Calculated properties

dried amorphous SiO2, with strained, exposed Si and 1.4 free OH per nm², band of the antisymmetric Si-O stretch of O bonded to two Si (one mode per cell) at the reacting site after the step O-H* + SiMe3(NMe2) → O-SiMe3* + HNMe2, 1.5 nm² cell by rev-vdW-DF2 (remark: such values missed their lab check in r2SCAN+rVV10; one small patch, and a learned potential made the glass; the product may have lower forms) -> ω$_{harm}$ 1104 cm^-1
amorphous InGaZnO4 of low density (5.24 g/cm³), O atom (bonded to 2 In and 1 Ga; to 2 In and 2 Ga without the defect; 3.84 Å from the defect) at interstitial H (charge -1; as H on metal; nearest metals Zn at 1.6 Å, Zn at 1.7 Å, Ga at 3.0 Å, In at 3.1 Å and Zn at 3.1 Å) by LAK on r²SCAN geometries (remark: such values missed their lab check; a learned potential made the glass; usually not the lowest form at this charge; includes a lasting rearrangement of the glass) -> C_Q(¹⁷O) -2.54 MHz